{"compound": "Ru(0001) with adsorbed CH2CH", "method": "optB88-vdW//rev-vdW-DF2", "remark": "the same calculation in rev-vdW-DF2 missed its lab check", "ΔE_form (ref. CH4(g) and H2(g)) [eV]": 1.32}